Computed values

MgVN₂ (101̄0) surface (R3̄m, #166), 5.8 Å thick
functional: PBEsol+DMFT
largest lasting moment of a d shell in the paramagnet: 1.211 μB
largest instantaneous moment of a d shell: 2.068 μB
mass enhancement of the quasiparticles: 1.851

Fe6Co5Pd (P-3m1), Mn substituting for Co (site 3 of 3), 1 in 15
functional: PBEsol
lattice constant a: 4.011 Å
lattice constant c: 9.856 Å
mean distance from the doped site to its 8 nearest neighbours: 2.439 Å
change in volume per atom: -0.002 %

La₂FeZnO₆ (R3̄, #148), neutral iron antisite on the zinc site (FeZn), 40-atom supercell, elemental reference states
functional: PBEsol
remark: doubtful
formation energy: 0.01 eV

Zr₂PdNiCu₂In₂ (P4̄m2, #115), cobalt incorporated on the nickel sublattice (CoNi), 1/4 substitution
functional: PBEsol
density of states within about 0.4 eV of the Fermi level: 0.476 states/eV per atom
spin polarisation near the Fermi level: -4.01 %
net spin moment of the cell: 0.675 μB
largest spin moment on one atom: 0.755 μB

CdZn3Te4 (Pmm2)
functional: HSE06
calculated band gap: 1.91 eV

CrMn₂Co (110) surface (P4/mmm, #123), 4.0 Å thick
functional: r2SCAN
remark: doubtful
density of states within about 0.2 eV of the Fermi level: 0.753 states/eV per atom
spin polarisation near the Fermi level: -41.56 %
largest spin moment on one atom: 3.309 μB

ordered Mg₀.₅Cd₀.₂₅Zn₀.₂₅O (P4/mmm, #123)
functional: HSE06
calculated widest gap near the Fermi level: 2.162 eV
calculated gap between filled and empty levels: 2.162 eV

ordered Ba₀.₅Sr₁.₅Au₃ (Amm2, #38)
functional: PBEsol
density of states within about 0.4 eV of the Fermi level: 0.440 states/eV per atom
energy of mixing from Ba2Au3 and Sr2Au3 in the Cmcm structure: 15.29 meV/atom

ordered BaCd₀.₅Zn₀.₅OS (112̄0) surface (P3m1, #156), 6.1 Å thick
functional: PBEsol+D3(BJ)
calculated band gap: 2.29 eV

ScAgSe₂ (P4̄2₁m, #113), sulfur incorporated on the selenium sublattice (SSe), 1/16 substitution
functional: r2SCAN
lattice constant a: 6.574 Å
lattice constant c: 4.029 Å
mean distance from the doped site to its 5 nearest neighbours: 2.624 Å
change in volume per atom: -0.735 %

Ni₂AsSe₂ (P6₃/mmc, #194), atomically thin sheet, 2L
functional: LDA
work function: 5.33 eV

Sn₆Se₄S (C2, #5)
functional: PET-OMAD-S (machine-learned potential)
shear modulus (Hill average): 11.54 GPa
Young's modulus (Hill average): 31.56 GPa
highest zone-centre vibration of the computed cell: 185.0 cm⁻¹
Poisson's ratio (Hill average): 0.368
longitudinal speed of sound in a polycrystal: 2.968 km/s
transverse speed of sound in a polycrystal: 1.358 km/s

Na2YScSe4 (P2/m), S substituting for Se (next to 3 Na, 2 Sc and 1 Y), 6.25% S
functional: HSE06
calculated widest gap near the Fermi level: 2.425 eV
calculated gap between filled and empty levels: 2.425 eV

W, substitutional tin atom (SnW), 1/54 substitution
functional: MS0
remark: doubtful: it includes the strain energy of another functional's geometry
substitution energy: 1.24 eV

Zr₄In₂N (110) surface (I4₁/amd, #141), 7.8 Å thick
functional: r2SCAN
density of states within about 0.2 eV of the Fermi level: 0.884 states/eV per atom

ordered Ga₀.₂Al₀.₈P₀.₄As₀.₆ (Imm2, #44)
functional: r2SCAN
lattice constant a: 3.955 Å
lattice constant b: 3.955 Å
lattice constant c: 27.93 Å

CoPt₂Cu (R3̄m, #166)
functional: r2SCAN
net magnetic moment: 0.63 μB/atom

Y₂LuScO₆ (010) surface (P2₁/c, #14), 5.5 Å thick
functional: HSE06
electron affinity: 2.06 eV

V2Pt3Se5Te5 (Cm)
functional: r²SCAN+rVV10
calculated band gap: 0.00 eV

ordered Zr₀.₅Ti₂.₅Co₂Si₃ (Amm2, #38)
functional: BEEF-vdW
density of states within about 0.4 eV of the Fermi level: 0.799 states/eV per atom

Ti₂Ru₄Ni₂Al₃Si (I4mm, #107)
functional: PBEsol
formation energy: -0.68 eV/atom

Se (Cmcm), (010) surface, 7.8 Å film
functional: PBEsol
mean distance to the nearest neighbour: 2.439 Å
distance between the film's outermost nuclei: 6.455 Å
shortest distance between two atoms: 2.350 Å

SrLaAsSe (R3m), Br substituting for Se, 1 in 7
functional: r2SCAN
remark: doubtful
substitution energy: 0.45 eV

RuNiSi, (001) film, about 10 Å thick (on the ordered crystal's own axes), with Pd for the outermost Ni
functional: PBEsol
mean distance to the nearest neighbour: 2.339 Å
height between the outermost atoms: 9.816 Å
distance from a replaced site to the nearest atom of the rest of the film: 2.373 Å